DFT results

Ca4FeV3O12 in P-1
functional: r2SCAN+U
maximum on-site magnetic moment: 3.92 μ_B
magnetic polarization J: 0.00 T
FM stabilisation energy against the most favourable competing order: -10.4 meV per magnetic atom

TiTaO4 in P2/c
functional: r2SCAN
remark: the magnetic order is undecided
maximum on-site magnetic moment: 0.67 μ_B
magnetic polarization J: 0.17 T
absolute DOS spin polarization at E_F: 100 %
FM stabilisation energy against the most favourable competing order: 1.5 meV per magnetic atom

CoGaAl2 in Cmcm
functional: r2SCAN
maximum on-site magnetic moment: 0.59 μ_B
magnetic polarization J: 0.00 T
absolute DOS spin polarization at E_F: 0.00 %
FM stabilisation energy against the most favourable competing order: -11 meV per magnetic atom

BaRu3O6 in Cmcm
functional: r2SCAN
remark: the magnetic order is undecided
maximum on-site magnetic moment: 0.92 μ_B
magnetic polarization J: 0.00 T
FM stabilisation energy against the most favourable competing order: 0.0 meV per magnetic atom

MnGeO4 in Pmmm
functional: r2SCAN
maximum on-site magnetic moment: 2.43 μ_B
magnetic polarization J: 0.00 T
FM stabilisation energy against the most favourable competing order: -28 meV per magnetic atom

MoFe2Si5 in P-4n2
functional: r2SCAN
maximum on-site magnetic moment: 0.99 μ_B
magnetic polarization J: 0.00 T

Ta2Fe4ZnSn in P4/mmm
functional: r2SCAN+rVV10
maximum on-site magnetic moment: 2.16 μ_B
magnetic polarization J: 0.00 T
absolute DOS spin polarization at E_F: 0.00 %
FM stabilisation energy against the most favourable competing order: -178 meV per magnetic atom

WReO4 in P21212
functional: r2SCAN+U
maximum on-site magnetic moment: 0.57 μ_B
magnetic polarization J: 0.00 T
FM stabilisation energy against the most favourable competing order: -49 meV per magnetic atom

Ti3Co2Cu2Sb4 in R-3m
functional: r2SCAN
maximum on-site magnetic moment: 0.32 μ_B
magnetic polarization J: 0.00 T
absolute DOS spin polarization at E_F: 0.00 %
FM stabilisation energy against the most favourable competing order: -7 meV per magnetic atom

Mn2Si in P63/mmc
functional: r2SCAN
maximum on-site magnetic moment: 3.23 μ_B
magnetic polarization J: 1.86 T
absolute DOS spin polarization at E_F: 34 %
FM stabilisation energy against the most favourable competing order: 36 meV per magnetic atom

LiVSe2 in P63/mmc
functional: r2SCAN
maximum on-site magnetic moment: 1.62 μ_B
magnetic polarization J: 0.00 T
FM stabilisation energy against the most favourable competing order: -185 meV per magnetic atom

Mn3Al18C11 in P2/c
functional: r2SCAN
remark: the magnetic order is undecided
maximum on-site magnetic moment: 3.26 μ_B
magnetic polarization J: 0.27 T
absolute DOS spin polarization at E_F: 39 %
FM stabilisation energy against the most favourable competing order: 0.0 meV per magnetic atom

Sr8MnGe in P4/nmm
functional: r2SCAN
maximum on-site magnetic moment: 3.97 μ_B
magnetic polarization J: 0.01 T
FM stabilisation energy against the most favourable competing order: -427 meV per magnetic atom

La2AlI3 in P4/nmm
functional: r2SCAN
remark: the magnetic order is undecided
maximum on-site magnetic moment: 0.22 μ_B
magnetic polarization J: 0.04 T
absolute DOS spin polarization at E_F: 14 %
FM stabilisation energy against the most favourable competing order: 0.6 meV per magnetic atom

FeAuO2 in R-3m
functional: r2SCAN+U
maximum on-site magnetic moment: 3.99 μ_B
magnetic polarization J: 0.00 T
FM stabilisation energy against the most favourable competing order: -14 meV per magnetic atom

ScTi2 in P6/mmm
functional: r2SCAN
maximum on-site magnetic moment: 0.64 μ_B
magnetic polarization J: 0.00 T
absolute DOS spin polarization at E_F: 0.00 %
FM stabilisation energy against the most favourable competing order: -28 meV per magnetic atom

MnGaO3 in Pmma
functional: r2SCAN
maximum on-site magnetic moment: 3.24 μ_B
magnetic polarization J: 0.00 T
FM stabilisation energy against the most favourable competing order: -64 meV per magnetic atom

LiFeP in P4/nmm
functional: r2SCAN
maximum on-site magnetic moment: 2.39 μ_B
magnetic polarization J: 0.00 T
absolute DOS spin polarization at E_F: 0.00 %
FM stabilisation energy against the most favourable competing order: -165 meV per magnetic atom

PbRe2O6 in R-3m
functional: r2SCAN+rVV10
remark: the magnetic order is undecided
maximum on-site magnetic moment: 0.47 μ_B
magnetic polarization J: 0.00 T
absolute DOS spin polarization at E_F: 0.00 %
FM stabilisation energy against the most favourable competing order: -5 meV per magnetic atom

RhO2 in P42/mnm
functional: r2SCAN
remark: the magnetic order is undecided
maximum on-site magnetic moment: 0.32 μ_B
magnetic polarization J: 0.26 T
absolute DOS spin polarization at E_F: 21 %
FM stabilisation energy against the most favourable competing order: 0.0 meV per magnetic atom

Ta2V4O9 in P-3c1
functional: r2SCANh
maximum on-site magnetic moment: 2.15 μ_B
magnetic polarization J: 0.00 T
FM stabilisation energy against the most favourable competing order: -204 meV per magnetic atom

Fe2TaO5 in P-1
functional: r2SCAN+U
maximum on-site magnetic moment: 3.83 μ_B
magnetic polarization J: 0.00 T
FM stabilisation energy against the most favourable competing order: -65 meV per magnetic atom